Simulation summary

Q: What does r2SCAN+rVV10 give for an α-In2Se3-type monolayer of Ga2Se3 (at +4% biaxial strain, uniform polarization reversal at fixed lattice) (remark: not checked against measurements; rough)?
A: The barrier out of a deeper well on the path is 56 meV per 5-atom cell.